single Ni adatom at a close-packed step of fcc Co(100) by transition-state theory on RPBE (remark: the same calculation in r2SCAN+rVV10 missed its lab check on barriers) → rate per path of hopping on the terrace (25 °C) 970 s⁻¹, rate per path of hopping on the terrace (100 °C) 79000 s⁻¹, rate per path of hopping on the terrace (250 °C) 1.2e+07 s⁻¹, rate per path of hopping on the terrace (400 °C) 1.9e+08 s⁻¹
α-cristobalite SiO2(101) with 4.9 single silanols per nm², band of the Hf-Cl stretch of Cl bonded to Hf (the higher in wavenumber of 2 such; one mode per cell) at the reacting site after the step O-HfCl3* + N2H4 → O-HfCl2(NHNH2)* + HCl (earlier: HfCl4 binds at O-H and loses Cl as HCl), 1.6 nm² cell by PBEsol (remark: not checked against measurements; another conformer than in r2SCAN+rVV10; the product may have lower forms; less sure, as it couples to atoms that were held) → infrared intensity (per cell, field normal to the surface) 5.8 km/mol
amorphous indium zinc oxide with an atomic In:Zn ratio of 1:5, O atom (bonded to 1 In and 3 Zn; 3.42 Å from the defect) at interstitial H (charge -1; as a hydroxyl; nearest metals Zn at 2.4 Å, Zn at 2.4 Å, In at 2.6 Å, Zn at 2.7 Å and In at 2.9 Å) by r2SCAN (remark: such values missed their lab check; a learned potential made the glass; it may ionize in a larger cell; metals trap two of the electrons, and in HSE06 such forms are almost never as stable as charge +1) → quadrupole coupling C_Q of ¹⁷O -2.75 MHz, field-gradient asymmetry η 0.58
Cu in #225, randomly distributed substitutional Zr on Cu sites, c = 5.8/100 per lattice site by PBEsol → root-mean-square displacement of the atoms from their lattice sites 0.13 Å, largest principal strain against the perfect crystal at equal volume (in any cell, uncertain by up to 2 points) 0.5 %
bond-breaking step CH3OH* → CH3O* + hydrogen adatom on iridium (211) with a preadsorbed CO density of 9.1 nm⁻², cell cross-section 1.09 nm^2 by harmonic transition-state theory on rev-vdW-DF2 (remark: this method missed its lab check on clean surfaces' barriers) → log10 of the forward rate constant in s⁻¹ (200 °C) 6.1, log10 of the forward rate constant in s⁻¹ (300 °C) 7.2, log10 of the forward rate constant in s⁻¹ (400 °C) 8.0, log10 of the backward rate constant in s⁻¹ (300 °C, per site at unit coverages) 10.4
hcp Ru (20-21)[1-210] symmetrical tilt grain boundary containing Sn, substituted for Ru, areal solute concentration 1.39 atoms/nm² by PBEsol + Landauer transport (remark: the same calculation in r2SCAN missed its lab check on pure metals' clean boundaries; may not be converged) → specific resistance added to the clean boundary's 0.103 fΩ m², specific resistance 0.575 fΩ m², mean electron reflection probability 46.2 %, Landauer conductance per area 0.8036 ×10¹⁵ S/m²
polar o-HfO2 co-doped on the cation sublattice with Mg (3.12%) and Ta (6.25%), cell and ions relaxed to zero stress, single Hf29Ta2MgO64 SQS cell, single-domain state, 1 along the long axis, 3 along P measured from the fluorite phase by r2SCAN (remark: not checked against measurements) → piezoelectric constant d33 -1.6 pm/V, piezoelectric constant d31 -4.5 pm/V, piezoelectric constant d32 -1.6 pm/V, piezoelectric constant d15 -3.7 pm/V, piezoelectric constant d24 6.6 pm/V, piezoelectric constant d33,f of a clamped film (along c) -3.24 pm/V
bare Ge(111), with adatoms and rest atoms (2×2), etch step SF4(g) → F (on 1 Ge) + SF3 (on 1 Ge) (SF4 breaking its S-F bond), supercell cross-section 1.66 nm² by r2SCAN+rVV10 (remark: not checked against measurements) → activation barrier (from the adsorbed state) 0.07 eV, transition-state energy (relative to the separated reactants) -0.40 eV, reverse barrier 1.87 eV, overall barrier (largest rise from any state to a later one) 0.07 eV
amorphous phase of In-Ga-Zn-O with 2:1:3 cation stoichiometry, O atom (of a hydroxyl; neighbours Zn at 2.06 Å (which has 4 O), In at 2.28 Å (5 O), In at 2.38 Å (5 O); H at 0.981 Å; 0.98 Å from the defect) at interstitial H (charge +1; as a hydroxyl; nearest metals Zn at 2.4 Å, In at 2.7 Å, In at 2.7 Å, Zn at 2.9 Å and Zn at 3.0 Å) by LAK on r2SCAN geometries (remark: such values missed their lab check; a learned potential made the glass) → quadrupole coupling C_Q of ¹⁷O -6.01 MHz, field-gradient asymmetry η 0.48
zinc-blende InP in F-43m, N on P's site next to O on P's site, charge 0, spin 1/2, about Cs symmetry, nucleus: In with 1 N at 2.25 Å and 2 P at 2.63 Å, with the most spin by r2SCAN on HSE06 geometries → net spin on the atom (in its Voronoi cell) 0.315 electrons
first intermediate in the aqueous cleavage of the Si-Si bond of SiH2-SiH2 in the ring SiH2(SiH2)4 (a cluster model of amorphous silicon) by OH⁻, 3 further explicit waters, etchant at 1 mol/L, associative path; at this point: adduct by ωB97M-V/SMD//B3LYP-D4 → Si-Si Wiberg bond order (bond to the leaving group) 0.95, intrinsic atomic orbital charge on the central Si 0.44 e, intrinsic atomic orbital charge on the leaving Si 0.17 e, Si-O Wiberg bond order (new bond) 0.37
alpha-Al2O3 in #167, Y–Ge defect pair (Y_Al–Ge_Al), charge 0, spin 1/2, about C3 symmetry, nucleus: Al with 6 O at 1.83 to 2.00 Å, 3.6 Å from the atom with the most spin, mean of 3 alike by HSE06 (remark: this charge is never the stable one; the isotropic part lacks core polarization) → principal ²⁷Al hyperfine value (smallest in size) 6.84 MHz, principal ²⁷Al hyperfine value (middle in size) 7.23 MHz, principal ²⁷Al hyperfine value (largest in size) 9.20 MHz